Simulation summary

According to HSE06, GeSi7 (Pmma) has a computed direct band gap of 1.09 eV and a computed band-gap energy (incl. SOC) of 0.96 eV.
At the HSE06 level, NbAgCs₂S₄ (Fddd) shows a computed direct band gap of 3.28 eV.